Simulation summary

reaction Ti(CH3)Cl3* + Al* → Ti(CH3)Cl2* + AlCl* on Al-terminated γ-TiAl(110) by harmonic transition-state theory on RPBE//rev-vdW-DF2 (remark: may include the slab's own magnetism) → log10(k_rev/s⁻¹) at 300 °C, per site at unit coverages 3.8
Ti(NH₃)Br(ads) → TiBr(ads) + NH₃(ads) on mixed-terminated (N/Ti) TiN(100) by harmonic transition-state theory on rev-vdW-DF2 (remark: this method missed its lab check on barriers; a lower minimum than the products' lies just after the saddle) → log10(k_rev/s⁻¹) at 300 °C, per site at unit coverages 10.8
the reaction Al(acac)I2* → Al(acac)I* + I* on Al/Co-terminated CoAl(110), acac: acetylacetonate by harmonic transition-state theory on r2SCAN+rVV10//rev-vdW-DF2 (remark: the same calculation in rev-vdW-DF2 missed its lab check on barriers; a pose with a barely broken bond is lower; the barrier may be far too high, as the path may not begin at the reactant's lowest pose; the slab's lower magnetic state isn't used) → log10(k_rev/s⁻¹) at 300 °C, per site at unit coverages 2.6
bond scission in Mo(H₂O)(NH)* to give Mo(NH)* and H₂O* on a β-Mo₂N(001) slab terminated by Mo and N atoms by harmonic transition-state theory on rev-vdW-DF2 (remark: this method missed its lab check on barriers; the program warned about an electronic state) → log10(k_rev/s⁻¹) at 300 °C, per site at unit coverages 9.9